Calculated properties

HISS predicts that the BaSr4O5 (010) surface (C2/m) (7.3 Å thick layer) has a calculated minimum vertical band gap of 3.284 eV.